Calculated properties

Compound & System & Theory & Remark & Result \\
\hline
Al2O3 on As-terminated In0.5Ga0.5As(001) & added As atom (bonded to 3 As at 2.46 to 2.48 Å; 8.1 Å into the In0.5Ga0.5As from the interface) at As on Ga's site with added H (charge +1; 8.8 Å into the In0.5Ga0.5As from the interface) in a stack & PBEsol ΔSCF on HSE06 geometries & atoms' shifts narrowly missed their lab check; one small model of the interface; the alloy is an ordered stand-in & As 3d core-level shift relative to the mean binding energy inside defect-free In$_{0.5}$Ga$_{0.5}$As 1.12 eV; initial-state component of the As 3d binding-energy shift, referenced to the average peak position inside the pristine In$_{0.5}$Ga$_{0.5}$As 1.14 eV; screening part of ΔBE(As 3d) vs. avg. BE inside defect-free In$_{0.5}$Ga$_{0.5}$As -0.02 eV \\
hydrogen interstitial (H_i) in a-In-Ga-Zn-O with In:Ga:Zn = 5:1:6 & mean across sites & HSE06 (relaxed in HSE06) + transition-state theory with r²SCAN prefactors & a learned potential made the glass; not checked against measurements; leaves out hops that are too fast for the theory, which lowers the mean & log10 of the intersite proton jump rate in Hz at 400 °C, lowest-barrier hop between O sites, charge state +1 8.9 \\
β-Si3N4(0001) with 6.0 Si-H and 6.0 NH per nm² & etch step (*N)2(*NH)SiH + HF(g) → (*N)2(*NH)SiF + H2(g) (HF replacing H), 1.50 nm² cell & HSE06-D3(BJ)//r²SCAN+rVV10 & - & vacuum-aligned lowest unoccupied level of the product slab, free of gaseous products -0.93 eV \\
tetragonal tin(II) oxide & H$_{\mathrm{i}}$–F$_{\mathrm{O}}$ pair, charge +2, atom: Sn with 3 O at 2.11 to 2.33 Å and 1 F at 2.48 Å, 2.5 Å from the defect & r²SCAN ΔSCF & such values missed their lab check, which had only other elements & ΔBE(Sn 3d) vs. defect-free bulk 0.58 eV; initial-state term of ΔE$_B$(Sn 3d) (defective minus perfect crystal) 0.67 eV; core-hole screening component of the tin 3d XPS chemical shift vs. the defect-free crystal -0.09 eV \\
a free-standing (10-10) film of 6 cation layers cut from wurtzite (P63mc) ZnO & 2×1 cell, bare, doped with 1 Ga for Zn and 1 N for O per 34 Å² cell, dopants in the middle layers & r²SCAN+rVV10 & not checked against measurements & shortest d(Ga–N) 1.84 Å; mean change of the bond vectors well away from the dopants 0.01 Å \\
Be-doped Ge (Fd-3m, 3.12 at.% substitutional Be, 1.4×10²¹ cm⁻³) & neutral dopants on a regular lattice, r2SCAN cell of the dopant-free crystal, SOC off, L valley used for the CBM & LAK on r²SCAN geometries & the same calculation in HSE06 missed its lab check & optical band gap widening 1.244 eV; free-hole optical mass m$_{opt}$ 0.374 m₀; ω$_p$ (unscreened) 3.18 eV \\
the reaction Ti(CH3)2Cp2* + H* → Ti(CH3)2(Cp)* + CpH* on Si/Ti-terminated C54-TiSi2(131) (axes a < b < c) & - & r²SCAN+rVV10//rev-vdW-DF2 & the same calculation in rev-vdW-DF2 missed its lab check; the path may rise further; only an estimate, as no saddle converged & activation energy relative to the separately adsorbed reactants 0.47 eV \\
one oxygen atom introduced into the amorphous Cu$_{50}$Ta$_{50}$ structure & one cell, ground-state site, nearest neighbors Ta at 2.12, 2.15, 2.17, 2.24, 2.25 and 2.31 Å, without ZPE correction & r2SCAN meta-GGA & not checked against measurements; a learned potential made the glass & incorporation energy per atom at the most stable site (triplet O$_2$ gas reference) -4.16 eV \\
clean Ru(0001) surface & band of the symmetric Ru-Si stretch of Si bonded to three Ru (one mode per cell) at the reacting site after the step SiH2Cl* → SiH2* + Cl* (earlier: SiH2Cl2 dissociates at its bond to Cl), 1.0 nm² supercell & r²SCAN+rVV10 & such values missed their lab check in r2SCAN+rVV10; two H had left the Si atom beforehand, which the equation doesn't show; the product may have lower forms & harmonic vibrational frequency 381 cm-1; harmonic wavenumber with deuterium substituted for hydrogen 381 cm-1 \\
Rh(acac)(cod) adsorbed on Rh(211) precovered with 4.5 Si per nm² & 1.78 nm² cell, acac: acetylacetonate, cod: 1,5-cyclooctadiene & optB88-vdW//rev-vdW-DF2 & the same calculation in rev-vdW-DF2 missed its lab check on clean surfaces & chemisorption or physisorption energy (negative if bound) -3.19 eV \\
OH⁻ attack on the Si-O bond of the cluster Si(OH)$_3$-OC$_2$H$_5$ representing deposited SiO$_2$, aqueous phase & 3 additional explicit water molecules, 1 M etchant, associative mechanism & r²SCAN-D4/SMD//B3LYP-D4 & this method missed its lab check & ΔG‡ at 25 °C (maximum rise in G from the reactants or any prior minimum) 49.3 kJ/mol; base-10 logarithm of the per-bond Eyring rate in s⁻¹ at 25 °C and an etchant concentration of 1 mol L⁻¹ 4.1 \\
initially bare amorphous InGaZnO$_4$, with O replaced by 2 F at 0.9 per nm² & recoil ejection of InF from the surface, kick along the outward normal to the group InF as a whole with ligands that it shared with its neighbours, which has 3 In-O and 1 F-Ga bonds to the surface and whose In lies 1.10 Å below the highest atom, 1.16 nm² cell at 0 K & r2SCAN meta-GGA & not checked against measurements; a learned potential made the glass & energy to remove a neutral InF fragment to infinity without any relaxation 7.27 eV \\
amorphous In-Zn oxide (In:Zn = 1:2) & O atom (of a hydroxyl; neighbours Zn at 1.99 Å (which has 4 O), Zn at 2.00 Å (4 O), Zn at 2.15 Å (4 O); H at 0.987 Å; 0.99 Å from the defect) at interstitial H (charge +1; as a hydroxyl; nearest metals Zn at 2.3 Å, Zn at 2.5 Å, Zn at 2.5 Å, In at 2.6 Å and Zn at 2.7 Å), 1 eV broadening, energy scale calibrated to ZnO's measured peak & r²SCAN with half a core hole & such values missed their lab check; a learned potential made the glass & E$_{onset}$ (O K-edge, σ = 0.25 Mb) 533.67 eV; O K-edge XAS centroid (528–548 eV) 540.36 eV; O K-edge XAS peak position (1st of 3 peaks) 535.9 eV; position of the 2nd of 3 oxygen K-edge absorption peaks 541.3 eV; energy of the 3rd of 3 absorption maxima at the oxygen K edge 545.5 eV \\
amorphous gallium zinc oxide with an atomic Ga:Zn ratio of 1:5 & Ga atom (bonded to 4 O at 1.82 to 1.88 Å) (the lower in coupling of 2 such), no defects, quench #7 & HSE06 on r²SCAN geometries & such values missed their lab check; a learned potential made the glass & C_Q(⁷¹Ga) 9.8 MHz \\
fluorinated α-Al2O3(0001), with 15.3 bridging F per nm², then modified (O replaced by 2 F: 2.9 per nm²) & recoil ejection of AlF from the surface, AlF with 5 Al-F bonds to the surface given 6.767 eV of translational energy straight out along the normal, its Al starting 1.35 Å under the highest atom, single run in a 1.37 nm² cell at 0 K & r²SCAN molecular dynamics & may be off, as the trajectory didn't conserve energy well & potential energy change at 9.86 fs 1.09 eV; potential energy change at 23.16 fs 2.77 eV; potential energy change at 38.45 fs 3.18 eV; potential energy change at 65.38 fs 3.46 eV; potential energy change at 101.28 fs 4.14 eV; potential energy change at 128.28 fs 4.28 eV \\
an As vacancy near the interface of pseudomorphic In0.5Ga0.5P on GaAs(001) & 7.7 Å into the GaAs from interface 1, at a site bonded to 4 Ga, Fermi level at the VBM of GaAs, against grey As & HISS & one site in one model; not checked against measurements & defect formation energy E$_f$ for q = +3 3.00 eV; defect formation energy E$_f$ for q = +2 3.27 eV; defect formation energy E$_f$ for q = +1 3.34 eV; defect formation energy E$_f$ for q = 0 4.34 eV; defect formation energy E$_f$ for q = -1 5.28 eV \\